Relaxed structures from a DFT study of the aqueous equilibrium [Pb(H2O)6]²⁺ + C10H12N2O8⁴⁻ ⇌ [Pb(C10H12N2O8)]²⁻ + 6 H2O; ligand, in any protonation state: ethylenediaminetetraacetate

They can include metastable forms and fragments. Learned potentials proposed many of the starting structures.

A dissolved species (10 C, 12 H, 2 N, 8 O and 1 Pb atoms, charge -2, singlet), relaxed in B3LYP-D4 in a continuum of water:
33
pbc="F F F"
Pb 0.837 1.653 -0.647
O 1.84 2.218 1.76
C 1.502 1.459 2.715
O 1.632 1.729 3.934
C 0.835 0.119 2.376
N 1.077 -0.354 1.008
C 2.455 -0.84 0.858
C 2.918 -0.963 -0.599
O 2.335 -0.246 -1.471
O 3.875 -1.736 -0.833
C 0.115 -1.405 0.615
C -1.255 -0.853 0.26
N -1.224 0.067 -0.897
C -1.117 -0.664 -2.165
C -0.666 0.189 -3.359
O -0.064 1.278 -3.124
O -0.892 -0.28 -4.501
C -2.408 0.935 -0.892
C -2.382 2.018 0.196
O -3.481 2.506 0.544
O -1.251 2.381 0.645
H 1.152 -0.639 3.115
H -0.245 0.273 2.517
H 2.587 -1.812 1.364
H 3.142 -0.128 1.34
H 0.004 -2.142 1.431
H 0.534 -1.948 -0.243
H -1.94 -1.695 0.057
H -1.672 -0.309 1.117
H -2.074 -1.156 -2.417
H -0.366 -1.46 -2.059
H -3.333 0.34 -0.79
H -2.469 1.467 -1.854

A dissolved species with 12 outer waters (10 C, 36 H, 2 N, 20 O and 1 Pb atoms, charge -2, singlet), relaxed in B3LYP-D4 in a continuum of water:
69
pbc="F F F"
Pb 0.919 1.268 0.06
O 2.675 1.618 2.019
C 2.353 1.053 3.105
O 2.642 1.479 4.253
C 1.503 -0.217 3.047
N 1.292 -0.749 1.695
C 2.483 -1.46 1.214
C 2.484 -1.669 -0.3
O 1.859 -0.831 -1.016
O 3.135 -2.641 -0.761
C 0.112 -1.639 1.635
C -1.204 -0.881 1.616
N -1.344 0.004 0.439
C -1.69 -0.759 -0.765
C -1.44 -0.02 -2.078
O -0.721 1.016 -2.067
O -1.954 -0.53 -3.113
C -2.342 1.048 0.701
C -1.872 2.118 1.688
O -2.746 2.831 2.235
O -0.623 2.25 1.872
H 1.954 -0.977 3.709
H 0.532 0.049 3.486
H 2.594 -2.434 1.719
H 3.38 -0.866 1.444
H 0.114 -2.331 2.496
H 0.199 -2.261 0.735
H -2.036 -1.608 1.644
H -1.295 -0.264 2.519
H -2.744 -1.088 -0.737
H -1.076 -1.669 -0.81
H -3.286 0.609 1.067
H -2.575 1.572 -0.238
O 2.542 4.387 2.031
H 2.686 3.417 1.934
H 1.771 4.409 2.636
O -1.539 0.23 -5.685
H -1.736 -0.014 -4.743
H -2.262 0.819 -5.949
O 2.243 -0.65 -3.733
H 2.117 -0.675 -2.755
H 1.677 0.096 -4.039
O -0.278 -4.188 -1.871
H -1.065 -3.83 -2.338
H 0.497 -3.89 -2.398
O 4.032 -4.758 0.723
H 3.261 -5.333 0.836
H 3.688 -3.977 0.224
O 4.199 3.756 4.353
H 3.682 2.913 4.356
H 3.813 4.223 3.587
O -5.317 2.642 1.409
H -5.686 3.532 1.503
H -4.378 2.716 1.729
O 0.606 1.518 -4.409
H -0.049 1.167 -5.05
H 0.122 1.434 -3.551
O 0.464 3.719 3.89
H 1.097 3.091 4.277
H 0.008 3.197 3.182
O -2.58 -3.166 -3.118
H -2.632 -3.424 -4.051
H -2.401 -2.19 -3.131
O 2.086 -3.42 -3.202
H 2.538 -3.19 -2.355
H 2.003 -2.547 -3.638
O -5.197 1.787 -1.228
H -6.028 2.063 -1.642
H -5.262 2.114 -0.299

A dissolved species with 12 outer waters (10 C, 38 H, 2 N, 21 O and 1 Pb atoms, charge -2, singlet), relaxed in B3LYP-D4 in a continuum of water:
72
pbc="F F F"
Pb 0.246 0.498 0.306
O 1.558 0.993 2.583
C 1.28 0.177 3.517
O 1.232 0.479 4.732
C 0.908 -1.261 3.152
N 0.986 -1.594 1.725
C 2.365 -1.867 1.301
C 2.546 -1.8 -0.219
O 1.704 -1.148 -0.897
O 3.551 -2.377 -0.715
C 0.109 -2.737 1.387
C -1.352 -2.35 1.227
N -1.575 -1.378 0.135
C -1.483 -2.015 -1.184
C -1.08 -1.074 -2.316
O -0.897 0.145 -2.058
O -0.927 -1.594 -3.46
C -2.852 -0.676 0.31
C -2.844 0.348 1.447
O -3.942 0.853 1.78
O -1.726 0.662 1.962
H 1.527 -1.947 3.758
H -0.128 -1.393 3.494
H 2.707 -2.853 1.663
H 3.037 -1.113 1.734
H 0.189 -3.519 2.163
H 0.479 -3.187 0.457
H -1.945 -3.265 1.048
H -1.726 -1.907 2.158
H -2.433 -2.508 -1.462
H -0.722 -2.805 -1.156
H -3.681 -1.387 0.479
H -3.089 -0.121 -0.609
O -1.127 3.498 0.16
H -0.422 3.545 0.848
H -1.969 3.543 0.671
O -0.721 4.348 -2.382
H -0.905 4.078 -1.446
H -1.566 4.686 -2.716
O 4.151 -0.589 -2.92
H 4.024 -1.205 -2.169
H 3.324 -0.691 -3.431
O -0.096 -4.296 -3.422
H -0.464 -3.386 -3.456
H 0.858 -4.151 -3.239
O -1.549 1.363 4.585
H -0.638 1.096 4.813
H -1.65 1.098 3.635
O 0.194 2.047 -3.683
H -0.147 2.876 -3.279
H -0.148 1.333 -3.094
O -1.222 0.371 -5.498
H -1.156 -0.358 -4.843
H -0.772 1.11 -5.037
O 2.641 -3.616 -3.14
H 2.973 -3.255 -2.29
H 2.415 -2.812 -3.658
O 0.692 3.618 2.278
H 1.008 2.71 2.488
H -0.014 3.801 2.936
O -3.367 3.605 1.839
H -2.815 3.792 2.63
H -3.618 2.658 1.924
O -1.54 3.971 3.941
H -1.623 4.57 4.698
H -1.55 3.048 4.314
O 1.734 -1.246 -4.366
H 1.705 -1.136 -5.328
H 0.794 -1.29 -4.084
O 3.752 1.4 0.91
H 3.78 2.365 0.836
H 3.016 1.225 1.534
